- the gas-phase dissociative ionization e⁻ + Ta(OMe) → Ta + OCH3⁺ (rearranged) + 2 e⁻: CCSD(T)//ωB97X-D3(BJ) (remark: not checked against measurements; includes a large, rough spin-orbit shift; spin-contaminated; an atom's spin-orbit lowering may be too small) thermodynamic energy threshold E$_{thr}$ at 0 K 11.58 eV
- the gas-phase dissociative ionization e⁻ + ZrCl3(NCO) → ZrCl2(NCO)⁺ + Cl + 2 e⁻: B2GP-PLYP-D3(BJ)//ωB97X-D3(BJ) (remark: not checked against measurements) thermodynamic energy threshold E$_{thr}$ at 0 K 12.58 eV
- gas-phase ion-pair formation e⁻ + InMe3(py) → InMe3⁻ + pyridine⁺ + e⁻, py: pyridine: PBE0-D3(BJ)//ωB97X-D3(BJ) (remark: not checked against measurements) thermodynamic energy threshold E$_{thr}$ at 0 K 9.41 eV
- gas-phase dissociative ionization e⁻ + Mg(NMe2)2 → Mg(NMe2)⁺ + NMe2 + 2 e⁻: PBE0-D3(BJ)//ωB97X-D3(BJ) (remark: not checked against measurements; a ground state's spin is unsure) thermodynamic energy threshold E$_{thr}$ at 0 K 9.41 eV
- gas-phase dissociative electron attachment e⁻ + SnMe3(OAc) → SnMe2(OAc) + CH3⁻: r²SCAN-D4//ωB97X-D3(BJ) (remark: not checked against measurements) thermodynamic energy threshold E$_{thr}$ at 0 K 2.79 eV
- gas-phase dissociative electron attachment e⁻ + SiMeBr3 → SiBr3 + CH3⁻: PBE0-D3(BJ)//ωB97X-D3(BJ) (remark: not checked against measurements) thermodynamic energy threshold E$_{thr}$ at 0 K 3.77 eV
- gas-phase dissociative electron attachment e⁻ + SiMe(OMe)3 → SiMe(OMe)2 + OCH3⁻: B2GP-PLYP-D3(BJ)//ωB97X-D3(BJ) (remark: not checked against measurements) thermodynamic energy threshold E$_{thr}$ at 0 K 3.74 eV
- gas-phase dissociative electron attachment e⁻ + SiEt4 → SiEt3⁻ + C2H5: ωB97M-V//ωB97X-D3(BJ) (remark: not checked against measurements) thermodynamic energy threshold E$_{thr}$ at 0 K 2.78 eV